DFT results

| Compound | System | Method | Remark | QCC C_Q for In-115 [MHz] |
|---|---|---|---|---|
| InGaZnO4 (amorphous, quench rate = 3 K/ps) | In atom (bonded to 5 O at 2.11 to 2.35 Å), pristine, quenched model 1 | HSE06 on r²SCAN geometries | such values missed their lab check, which had only other elements; a learned potential made the glass | -212 |